DFT results

NiSi2 (Fm-3m) / HSE06 / near-Fermi-level density of states (DOS, window half-width ≈ 0.4 eV): 0.236 states/eV per atom
tetragonal WMoSi2 (P4mm, #99) / OFR2 / near-Fermi-level density of states (DOS, window half-width ≈ 0.4 eV): 0.330 states/eV per atom
tetragonal K2BaPtO4 (I-4m2, #119), Bi_{Pt}, 1 in 4 / PBEsol / near-Fermi-level density of states (DOS, window half-width ≈ 0.4 eV): 0.806 states/eV per atom
hexagonal RhCo3 (P6_3/mmc, #194) / vdW-DF / near-Fermi-level density of states (DOS, window half-width ≈ 0.4 eV): 1.212 states/eV per atom / degree of spin polarisation around E_F: -20.28 % / largest single-site spin moment (m_max): 1.687 μ_B
monoclinic RhNbSe2Te2 (Pm, #6) / MVS / near-Fermi-level density of states (DOS, window half-width ≈ 0.4 eV): 0.195 states/eV per atom
tetragonal Hf4ZrCN4 (I4mm, #107) / AM05 (remark: doubtful) / near-Fermi-level density of states (DOS, window half-width ≈ 0.4 eV): 0.256 states/eV per atom
monoclinic Sr3Pt7Zn2 (C2/m, #12), In_{Zn}, 1 in 6 / r2SCAN+rVV10 / near-Fermi-level density of states (DOS, window half-width ≈ 0.4 eV): 0.433 states/eV per atom
orthorhombic YSc2O4 (Cmcm, #63) / v2-sregTM / near-Fermi-level density of states (DOS, window half-width ≈ 0.4 eV): 0.240 states/eV per atom
trigonal Ta5Mo (P-3m1, #164) / HSE06 / near-Fermi-level density of states (DOS, window half-width ≈ 0.4 eV): 0.857 states/eV per atom
orthorhombic Ti2NbVSi4 (Pmmm, #47) / HSE06 / near-Fermi-level density of states (DOS, window half-width ≈ 0.4 eV): 0.374 states/eV per atom
hexagonal FeAl6Si2 (P-62m, #189) / HISS+SOC / near-Fermi-level density of states (DOS, window half-width ≈ 0.4 eV): 0.234 states/eV per atom
rhombohedral Ni2AgSn4 (R-3m, #166) / AM05 / near-Fermi-level density of states (DOS, window half-width ≈ 0.4 eV): 0.368 states/eV per atom
tetragonal Ba3ZrTa2O9 (P4/mmm, #123), V_{O}^0 (site 3 of 4), 30-atom cell / WC / near-Fermi-level density of states (DOS, window half-width ≈ 0.4 eV): 0.283 states/eV per atom
MgPd7As2Te2 (I4/mmm), S substituting for Te, 1 in 4 / HSE06 / near-Fermi-level density of states (DOS, window half-width ≈ 0.4 eV): 0.332 states/eV per atom
tetragonal Sc9HfAl2 (P4/mmm, #123), V_{Sc}^0 (site 4 of 4), 24-atom cell / vdW-DF-C09 / near-Fermi-level density of states (DOS, window half-width ≈ 0.4 eV): 1.317 states/eV per atom
tetragonal NiCo2Se4 (I4_1/amd, #141), Sb_{Se}, 1 in 16 / LDA / near-Fermi-level density of states (DOS, window half-width ≈ 0.4 eV): 0.619 states/eV per atom